Calculated properties

compound, space group, system, functional, remark, result
monoclinic Li₄Cl₃Br, C2/m, "neutral lithium vacancy (V_Li) (next to 1 Br and 5 Cl), biaxial ε∥ = +3% in (001) ({311} in cubic indices), 32 atoms/cell", DFT (PBEsol), "doubtful: the moment doesn't fit the electron count, so bands are partly filled on this k-mesh", net spin magnetization integrated over the cell 0.631 Bohr magnetons; maximum site-projected spin moment 0.111 Bohr magnetons
monoclinic CdZn₄S₅, Cm, "neutral zinc vacancy (V_Zn) (site 1 of 4), 30-site supercell", DFT (PBE), "doubtful: the moment doesn't fit the electron count, so bands are partly filled on this k-mesh", net spin magnetization integrated over the cell 0.862 Bohr magnetons; maximum site-projected spin moment 0.094 Bohr magnetons
trigonal InGaSSe, P3m1, "germanium substitutional on gallium (Ge_Ga) (next to 1 Ga and 3 S), 1-in-8 replacement", PBE+D3(BJ), "doubtful: the moment doesn't fit the electron count, so bands are partly filled on this k-mesh", net spin magnetization integrated over the cell 0.656 Bohr magnetons; maximum site-projected spin moment 0.121 Bohr magnetons
Mg4CdO5, I4/m, "Cu substituting for Cd, 1 in 4", DFT (PBE), -, net spin magnetization integrated over the cell 1 Bohr magnetons; maximum site-projected spin moment 0.574 Bohr magnetons
In2GaP3, P3m1, "Si substituting for P (site 5 of 6), 4.17% Si", DFT (PBEsol), doubtful, net spin magnetization integrated over the cell 0.309 Bohr magnetons; maximum site-projected spin moment 0.028 Bohr magnetons
CuAu-ordered GaAlAs2, P-4m2, "neutral As vacancy, 32-atom cell", DFT (PBE), doubtful, net spin magnetization integrated over the cell 0.319 Bohr magnetons; maximum site-projected spin moment 0.030 Bohr magnetons
rutile SnO₂, -, "neutral tin vacancy (V_Sn), 24-site supercell", RPBE, -, net spin magnetization integrated over the cell 4 Bohr magnetons; maximum site-projected spin moment 0.651 Bohr magnetons
hexagonal MgS, P6₃mc, "neutral magnesium vacancy (V_Mg) (site 3 of 4), 64-site supercell", DFT (PBEsol), -, net spin magnetization integrated over the cell 2 Bohr magnetons; maximum site-projected spin moment 0.381 Bohr magnetons
hexagonal Rb3Sb, P63/mmc, "Ge substituting for Sb, 1 in 6", hybrid DFT (HSE06), doubtful, net spin magnetization integrated over the cell 1 Bohr magnetons
orthorhombic Li₃CrO₄, Pmn2₁, "neutral lithium-on-chromium antisite (Li_Cr), 32-site supercell", DFT (r2SCAN), -, net spin magnetization integrated over the cell 1 Bohr magnetons; maximum site-projected spin moment 0.641 Bohr magnetons
monoclinic LaGd₃O₆, Pm, "neutral gadolinium vacancy (V_Gd) (site 2 of 3), 30-site supercell", DFT (r2SCAN), -, net spin magnetization integrated over the cell 57 Bohr magnetons; maximum site-projected spin moment 6.835 Bohr magnetons
triclinic SiGe, P1, "neutral silicon vacancy (V_Si) (site 4 of 6), 24-site supercell", DFT-LDA, -, net spin magnetization integrated over the cell 0.020 Bohr magnetons; maximum site-projected spin moment 0.007 Bohr magnetons